Calculated properties

formula & space group & method & crystallographic density Dx [g/cm3] & ΔE vs. competing phases [meV per atom] & E_coh [eV per atom] \\
\hline
Ba2CuF6 & Cmce & DFT-r2SCAN & 5.51 & -15 & 4.91 \\